Computed values

r²SCAN run on orthorhombic lanthanum titanium nitride (LaTiN2) (Pmmn), (1 0 3) slab finished: surface formation energy = 1.35 J/m^2
r²SCAN run on tetragonal barium palladium silicide (BaPdSi3) (I4mm), (1 0 3) slab finished: surface formation energy = 0.85 J/m^2
r²SCAN run on trigonal Hf4Al2CN (P-3m1), (01-11) slab finished: surface formation energy = 1.95 J/m^2
r2SCAN+rVV10 run on triclinic copper metavanadate, (1 0 0) slab finished: surface formation energy = 0.83 J/m^2
r²SCAN run on hexagonal rubidium molybdenum sulfide (RbMo3S3) (P6_3/m), (31-40) slab finished: surface formation energy = 0.26 J/m^2
r²SCAN run on tetragonal ScSi2 (scandium disilicide) (I4_1/amd), (1 1 8) slab finished: surface formation energy = 1.25 J/m^2
r²SCAN run on HfTiZnN (P63mc), (10-11) surface finished: surface formation energy = 1.82 J/m^2
r²SCAN run on Ag3B5O9 (P212121), (011) surface finished: surface formation energy = 0.68 J/m^2
r2SCAN+rVV10 run on tetragonal lead lanthanum selenide (PbLa2Se4) (I-42d), (1 1 0) slab finished: surface formation energy = 0.73 J/m^2
r²SCAN run on monoclinic Mo-Pd compound Mo2Pd3 (C2/m), (1 1 1) slab finished: surface formation energy = 1.78 J/m^2
r2SCAN+U run on cubic Ni6GeO8 (Fm-3m), (2 1 0) slab finished: surface formation energy = 1.67 J/m^2
r2SCAN+rVV10 run on tetragonal ordered AgIn0.5Ga0.5Se2 (I-4), (1 0 1) slab finished: surface formation energy = 0.47 J/m^2
r²SCAN run on orthorhombic HfAs2 (hafnium diarsenide) (Pnma), (2 1 0) slab finished: surface formation energy = 0.97 J/m^2
r²SCAN run on ZrAl3-type Pd3Tl, (0 0 1) slab finished: surface formation energy = 1.41 J/m^2
r²SCAN run on tetragonal ordered BaHf0.5Ti0.5O3 (P4mm), (3 1 0) slab finished: surface formation energy = 1.35 J/m^2
r²SCAN run on hexagonal Sr-Pd-Zn compound SrPd3Zn2 (P6/mmm), (21-30) slab finished: surface formation energy = 1.24 J/m^2
r²SCAN run on tetragonal KSrBiWO6 (P4_2/nnm), (1 1 1) slab finished: surface formation energy = 0.52 J/m^2
r2SCAN+rVV10 run on orthorhombic MgCd2Te2S (Imm2), (0 1 0) slab finished: surface formation energy = 0.45 J/m^2
r²SCAN run on hexagonal Tb-Ni-Zn compound TbNiZn (P-62m), (20-21) slab, spin polarisation off finished: surface formation energy = 1.33 J/m^2
r²SCAN run on monoclinic tantalum niobium germanide (Ta3Nb2Ge4) (P2_1/c), (1 0 -1) slab finished: surface formation energy = 1.66 J/m^2
r2SCAN+rVV10 run on orthorhombic niobium rhodium silicide (NbRhSi) (Pnma), (0 1 2) slab finished: surface formation energy = 2.96 J/m^2
r2SCAN+rVV10 run on tetragonal Cd5OS4 (I-4m2), (1 0 1) slab finished: surface formation energy = 0.69 J/m^2
r²SCAN run on orthorhombic Cu2CdSiTe2S2 (Fmm2), (0 1 0) slab finished: surface formation energy = 0.49 J/m^2
r²SCAN run on triclinic Be8Cd8Sn16BiP31 (P1), (1 1 1) slab (remark: may be polar) finished: surface formation energy = 0.77 J/m^2
r2SCAN+rVV10 run on tetragonal Ag2BeSiSe4 (I-4), (1 0 3) slab finished: surface formation energy = 0.60 J/m^2
r²SCAN run on orthorhombic lanthanum gold nitride (La3AuN) (Pnma), (0 0 1) slab finished: surface formation energy = 0.89 J/m^2
r2SCAN+rVV10 run on Tb2NiBi4 (P-4m2), (001) surface, no spin finished: surface formation energy = 0.78 J/m^2
r2SCAN+rVV10 run on tetragonal MgIn2Te4 (magnesium indium telluride) (I-4), (1 0 3) slab finished: surface formation energy = 0.52 J/m^2
r2SCAN+rVV10 run on orthorhombic barium strontium antimonide (BaSrSb3) (Pnna), (2 1 0) slab finished: surface formation energy = 0.52 J/m^2
r²SCAN run on monoclinic ScAl31Sb16P16 (C2), (1 1 -1) slab finished: surface formation energy = 0.79 J/m^2
r2SCAN+rVV10 run on tetragonal copper hafnium telluride (Cu4HfTe4) (I-42m), (1 0 1) slab finished: surface formation energy = 0.58 J/m^2
r²SCAN run on monoclinic scandium titanium nitride (ScTi2N2) (C2/m), (4 0 -1) slab finished: surface formation energy = 1.95 J/m^2